Task: estimate the DFT-r2SCAN result for Cs4Cu3Ag (Pmm2) (+2% biaxial strain in the (001) plane, other dimensions held) (remark: without LO-TO splitting).
Answer: highest zone-center phonon frequency 202 cm-1

Q: What does DFT-PBEsol give for CsKNa2Te2 (P4mm) (+2.4% biaxial strain in the (110) plane)?
A: The energy relative to the unstrained cell is 4.032 meV/atom and the mean in-plane stress, positive in tension is 0.692 GPa.